Computed values

Calculations on a lone copper adatom at a B step on Cu(111) whose edge has silicon in every second site with RPBE (remark: the same calculation in r2SCAN+rVV10 missed its lab check on metal adatoms; the added element's arrangement is assumed) yield an adsorption energy at the step foot, relative to the free atom (negative = bound) of -2.808 eV.